Computed values

When triclinic C17H15NO4 [P1, no. 1] is calculated with rVV10 (remark: doubtful: the cell isn't fully relaxed), the electron effective mass m* is 5.26 mₑ.